{"compound": "Pd2Si5GeP4", "space_group": "P1", "method": "PBEsol0", "calculated band gap [eV]": 0.96}
{"compound": "Cs2InBiI6", "space_group": "R-3, rhombohedral", "method": "r²SCAN", "E_form [eV/atom]": -1.20}
{"compound": "Ni3Au2AgPb2", "space_group": "Amm2", "method": "BLYP", "remark": "doubtful: the average over energy may be far from the value at the Fermi level itself, and can even change the other way", "mean density of states in a window of roughly ±0.2 eV centred on EF [states/eV per atom]": 0.585}
{"compound": "YbPd3B2", "space_group": "P6/mmm", "method": "PET-OMat-S (machine-learned potential)", "E_form [eV/atom]": -0.39}
{"compound": "δ-MoN", "space_group": "P63mc, hexagonal", "method": "HSE", "E_form [eV/atom]": -0.40, "experimental value": "MoN (phase not stated): formation enthalpy -0.369 eV/atom"}
{"compound": "Ba2PtIrSb2", "space_group": "P-6m2", "method": "LDA", "E_form [eV/atom]": -0.69}
{"compound": "CaGa2", "space_group": "P6/mmm", "method": "HSE", "remark": "doubtful: it relaxed to a cell whose proportions differ from the given one's by over 8%", "volume [Å^3/atom]": 23.3}
{"compound": "ordered Mg0.5Zn0.5Sc2Ag", "space_group": "R-3m, rhombohedral", "method": "r²SCAN", "mean density of states in a window of roughly ±0.2 eV centred on EF [states/eV per atom]": 0.817, "polycrystalline shear modulus in the Voigt-Reuss-Hill approximation [GPa]": 33.67, "Hill-averaged Young's modulus [GPa]": 87.96, "C11 [GPa]": 132.2, "C12 [GPa]": 55.96, "C13 [GPa]": 39.51}
{"compound": "Y4Co2Sn5", "space_group": "C2/m, monoclinic", "system": "+0.5% biaxial strain in the (010) plane", "method": "r²SCAN", "cell parameter a [Å]": 13.88, "b-axis length [Å]": 4.407, "cell length c [Å]": 10.63, "density [g/cm³]": 6.909, "mean nearest-neighbour (NN) spacing [Å]": 2.753, "min. Y–1NN distance [Å]": 3.040}
{"compound": "RbBeP", "space_group": "P63/mmc, hexagonal", "method": "PET-OMAD-S (machine-learned potential)", "volume [Å^3/atom]": 21.7}
{"compound": "Sr4BiSbBr2", "space_group": "P21/m, monoclinic", "method": "HSEsol", "calculated minimum direct energy gap [eV]": 1.227}
{"compound": "TiVGe", "space_group": "P-62m", "system": "on the lattice of TiCoGe", "method": "TM", "calculated band gap [eV]": 0.00}